Simulation summary

We ran ωB97M-V/SMD//B3LYP-D4 on the third intermediate in the aqueous cleavage of the Si-O bond of Si(OSiH3)3-OH (a cluster model of SiO2) by water (helped by ethylenediamine) (3 further explicit waters, etchant at 1 mol/L, associative path; at this point: adduct) and found that its Wiberg bond index (WBI) for the Si-O bond to the departing group is 0.42, its partial charge on the central Si from IAO population analysis is 1.85 e and its leaving-oxygen IAO charge is -0.74 e. We ran r²SCAN on a substitutional Li impurity at the Hf site (LiHf) in HfO$_{2}$ [Pca2$_{1}$, orthorhombic] (remark: the spin is unsure) and found that its number of unpaired electrons in the +3 charge state is 0.0. We ran r²SCAN on Pca2₁ ZrO$_{2}$ with Y on 6.25% and Mo on 3.12% of the cation sites (zero stress, one Zr$_{29}$Y$_{2}$MoO$_{64}$ SQS supercell, coherent switching path through the t-phase) (remark: not checked against measurements) and found that its transition-state energy for polarization switching, relative to the initial polar state is 25.4 meV per formula unit, its energy of the polarization-reversed state with respect to the starting state, for a fixed dopant arrangement is -5.9 meV per formula unit and its P$_{s}$ along c (ΔP/2) is 49.6 μC/cm2. We ran r2SCAN on HSE06 geometries on the Al–Ga complex (AlZr–GaZr) in baddeleyite (ZrO$_{2}$) (charge -1, spin 1/2, about C1 symmetry, nucleus: O with 1 Al at 1.94 Å and 1 Zr at 2.23 Å, with the most spin) (remark: this charge is never the stable one; in a test radical the isotropic part was over 25% off the all-electron value) and found that its ¹⁷O isotropic hyperfine coupling constant is -93.3 MHz and its A$_{dip}$(¹⁷O) (A∥ = A$_{iso}$ + 2A_dip) is -115 MHz. When gaseous (SiF3)2O (name: hexafluorodisiloxane) is calculated with G0W0@ωB97X-D3(BJ)//ωB97X-D3(BJ), the ionization energy of occupied level 1, counted from the highest, degenerate levels grouped is 15.0 eV, the ionization energy of occupied level 2, counted from the highest, degenerate levels grouped is 16.3 eV, the ionization energy of occupied level 3, counted from the highest, degenerate levels grouped is 16.9 eV, the ionization energy of occupied level 4, counted from the highest, degenerate levels grouped is 17.1 eV, the ionization energy of occupied level 5, counted from the highest, degenerate levels grouped is 17.6 eV and the ionization energy of occupied level 6, counted from the highest, degenerate levels grouped is 17.9 eV. We ran PBEsol on the band of the C-N stretch of NH bonded to C and two Co (one mode per cell) at the reacting site after the step aniline → NHPh* + H* (aniline dissociates at a bond to H) on pristine Co(0001) slab (0.8 nm² supercell) (remark: not checked against measurements; the product may have lower forms) and found that its absolute IR intensity A per cell (E-field perpendicular to the surface) is 0.8 km/mol. We ran r2SCAN+rVV10 on the reaction O-H* + O-Ni(iPr-amd)* → (O)2Ni* + HiPr-amd (later ligand exchange; following O-H* + Ni(iPr-amd)2 → O-Ni(iPr-amd)* + HiPr-amd; the grafted Ni is bonded to one O of the surface; iPr-amd = N,N'-diisopropylacetamidinato) on amorphous SiO2 with 4.1 OH per nm² (1.45 nm² cell) (remark: may be largely strain; one patch of a glass that a learned potential made) and found that its d_Ni-O (new bond, final state) is 1.74 angstrom. We ran rev-vdW-DF2//r2SCAN+rVV10 on the reaction La* + 3 Cl* + 2 SMe2(g) → La vacancy + LaCl3(SMe2)2(g) at a top La atom (originally bonded to 8 Cl) on LaCl$_{3}$ surface with (10$\bar{1}$0) orientation (surface unit cell of 1.96 nm²) (remark: not checked against measurements) and found that its overall reaction energy per atom removed is 2.62 eV.